DFT results

With r2SCAN with HSE06 band edges, we obtain for a missing Zn atom (VZn) in stannite-type CZTSe (remark: further charges may be stable) a unpaired electrons (charge -1) of 1 and a unpaired electrons (charge -2) of 0.00. With r2SCAN+rVV10 with HSE06 band edges, we obtain for an interstitial H atom (Hᵢ) in antiperovskite BiSr₃N a transition level above valence band (+1/0) of 0.92 eV and a transition level below conduction band (+1/0) of 0.01 eV.